DFT results

| Compound | Space group | Case | Method | Remark | Result |
|---|---|---|---|---|---|
| decomposition of surface-bound CH₂C to surface-bound CHC and hydrogen adatom on Mo(111) | - | - | harmonic transition-state theory on RPBE//rev-vdW-DF2 | - | lg(k_fwd/s⁻¹) at 200 °C 9.0; lg(k_fwd/s⁻¹) at 300 °C 9.7; lg(k_fwd/s⁻¹) at 400 °C 10.1; log10 of the reverse rate constant in s⁻¹ at 300 °C, per site at unit coverages 4.0 |
| Nb₂LaRb₂O₇ | #63 | r2SCAN-relaxed structure, c < b < a | r2SCAN + SOC | - | ballistic conductance per unit area across the (111) plane 0.188 ×10¹⁵ S/m² |
| amorphous SiO2 of low density | - | one N2 molecule, at one cell's bottleneck, in a ring of 8 Si and 8 O atoms, centred 2.37 Å from the nearest atom of the undisturbed glass, closest contact N to O 2.64 Å | r2SCAN+rVV10 | the glass is a bond-switching model | diffusion jump length λ 4.5 Å; largest net atomic displacement in the glass network on barrier crossing 0.3 Å; ΔE‡ for that one hop from the shallower to the deeper site (coarser settings) 0.31 eV; diffusion barrier of that individual hop from its more stable site, with coarser settings 0.73 eV |
| the gas-phase addition MoOF4 + N2H4 → Mo(NH2NH)(OH)F4 | - | - | transition-state theory with Eckart tunneling on ωB97M-V//ωB97X-D3(BJ) | not checked against measurements; may be far slower at low pressure | decadic logarithm of the reaction rate constant in cm³ per molecule per second at 100 °C in the high-pressure limit -23.9; decadic logarithm of the reaction rate constant in cm³ per molecule per second at 200 °C in the high-pressure limit -22.2; decadic logarithm of the reaction rate constant in cm³ per molecule per second at 300 °C in the high-pressure limit -21.0; decadic logarithm of the reaction rate constant in cm³ per molecule per second at 400 °C in the high-pressure limit -20.1 |
| AlH₂(acac) adsorbed on the Ni(111) surface | - | acac: acetylacetonate | detailed balance with unit sticking on optB88-vdW//rev-vdW-DF2 | the same calculation in rev-vdW-DF2 missed its lab check on binding energies; a bond is so stretched that an adsorbate may be little more than its pieces; a pose with a barely broken bond is lower; some starts fell apart, so it may be short-lived | log10(k_des/s⁻¹) at 200 °C -3.3; log10(k_des/s⁻¹) at 300 °C 0.5; log10(k_des/s⁻¹) at 400 °C 3.2 |
| Ir(111), with a quarter layer of O in fcc hollows (2×2) | - | Cl atom (in Cl5W; bonded to W; Cl-W 2.25 Å; one of 2 alike) of reacted WCl6 (split into Cl5W (on Ir and O) and Cl (on Ir)), coverage 0.98 per nm² | RPBE ΔSCF on r2SCAN+rVV10 geometries | not checked against measurements; other products may be lower | Cl 2p3/2 core-level shift (CLS) from Cl bound to W in gas-phase WCl₆ after conversion to the vacuum scale by adding the adsorbate-free surface's work function -2.02 eV |
| the aqueous conversion of [Si(C2H3O2)(OH)3] (tetrahedral, singlet, ligand bound by 1 carboxyl O) to [Si(C2H3O2)(OH)3(H2O)] (trigonal bipyramidal, singlet, ligand bound by 1 carboxyl O) | - | balanced by liquid water; ligand, in any protonation state: acetate | PBE0-D3(BJ)/SMD//B3LYP-D4 with no outer waters | not checked against measurements | standard Gibbs free energy change at 25 °C 37.3 kJ/mol |
| the reaction Rh(cyclo[C(CHCH3)CHCHCHCH])* → Rh* + cyclo[C(CHCH3)CHCHCHCH]* on Rh(211) | - | - | rev-vdW-DF2 | close to its periodic image, so may depend on the cell's size | dTS(Rh-C), breaking bond 2.89 Å; modulus of the imaginary harmonic frequency of the transition structure on a rigid slab 9 1/cm; net Bader charge on the adsorbate in the activated complex -0.24 e; zero-point vibrational energy correction to the forward reaction barrier -0.04 eV |
| LiNbO3 | R3c | LiNbO3-type structure, in compression along [0001], other stresses relaxed | r2SCAN meta-GGA | on a k-mesh that may miss the band edges; past the first instability in r2SCAN | calculated energy gap Eg when compressively strained by 27% 1.89 eV; calculated energy gap Eg when compressively strained by 28% 1.55 eV; calculated energy gap Eg when compressively strained by 28.5% 1.34 eV; calculated energy gap Eg when compressively strained by 29% 1.16 eV; calculated energy gap Eg when compressively strained by 29.5% 0.97 eV; calculated energy gap Eg when compressively strained by 30% 0.81 eV |
| Ge-Si bond oxidation in an aqueous medium with H₂O₂ as the oxidizing agent (SiGe represented by a Ge(SiH₃)(OH)₂-SiH₃ cluster) | - | no further explicit waters, etchant at 1 mol/L, one-step oxidation | ωB97M-V/SMD//B3LYP-D4 | this method missed its lab check; probably too high, as this functional overestimates saddles with a long O-O bond | electronic energy of the transition state relative to the separated reactants (Ge-O forms, Si-O forms, Ge-Si breaks, O-O breaks and H transfer) 118.0 kJ/mol |
| amorphous InGaZnO4 | - | O atom (neighbours Ga at 1.91 Å (which has 4 O), Ga at 1.94 Å (4 O), In at 2.20 Å (5 O), Zn at 2.24 Å (4 O); 3.59 Å from the defect) at an O vacancy (charge 0; the missing O was bonded to 1 In, 1 Ga and 2 Zn; nearest metals Ga at 1.7 Å, Zn at 1.8 Å, Zn at 2.3 Å, In at 2.4 Å and Zn at 3.2 Å) | HSE06 ΔSCF on r2SCAN geometries | not checked against measurements; a learned potential made the glass | O 1s core-level binding energy shift relative to the O average in the defect-free film 0.92 eV |
| GaN | - | F in an interstitial position (Fᵢ), N_defect = 1e20 cm^-3, charge state -1, free-carrier scattering omitted | PBEsol (partly with r2SCAN force constants) + T-matrix and Boltzmann transport | the same calculation in r2SCAN missed its lab check on dopants that give free carriers; the defect's scattering is probably a little low | average phonon-defect scattering rate at 1 THz 0.063 ns⁻¹; average phonon-defect scattering rate at 1.5 THz 0.31 ns⁻¹; average phonon-defect scattering rate at 2 THz 0.97 ns⁻¹; average phonon-defect scattering rate at 3 THz 4.7 ns⁻¹; average phonon-defect scattering rate at 4 THz 18 ns⁻¹; average phonon-defect scattering rate at 6 THz 30 ns⁻¹ |
| TiN(100) (clean surface) | - | reaction HfCl4 → HfCl3* + Cl* at a full inhibitor layer of bis(dimethylamino)dimethylsilane (bound by SiMe2(NMe2)2 → SiC4H12N* + C2H6N*; 1.1 per nm²), surface cell area 1.78 nm² | optB88-vdW//r2SCAN+rVV10 | not checked against measurements | TS energy relative to separated reactants -2.09 eV; shift of the transition-state energy by the inhibitor, inhibited less uninhibited surface, each at its best site -0.25 eV |
| A-type La₂O₃ | - | Ge at the La position (Ge_La) | r2SCAN meta-GGA | - | Q_Bader(Ge), q = +1 2.40 e; Q_Bader(Ge), q = -1 1.26 e |
| MoSi2-type PdZr₂ | - | cell and coordinates from the r²SCAN meta-GGA | r2SCAN + SOC + Boltzmann transport with a constant relaxation time | the same calculation in r2SCAN missed its lab check on Hall coefficients for a constant mean free path | ordinary Hall effect (OHE) coefficient in a weak a-axis magnetic field at 295 K (negative for electrons) 1.91 ×10⁻¹⁰ m³/C; ordinary weak-field Hall coefficient at 295 K with the field along the c axis (negative for electron-like carriers) -2.26 ×10⁻¹⁰ m³/C; directional mean of the ordinary Hall coefficient for ωcτ ≪ 1 at 295 K (RH < 0 for electrons) 0.524 ×10⁻¹⁰ m³/C |
| amorphous In-Ga-Zn-O (In:Ga:Zn = 2:1:2) | - | Ga atom (bonded to 5 O at 1.90 to 1.95 Å), undefected host, quenched structure no. 3 | HSE06 on r2SCAN geometries | such values missed their lab check; a learned potential made the glass | ⁷¹Ga NMR quadrupolar coupling parameter C_Q 19.7 MHz |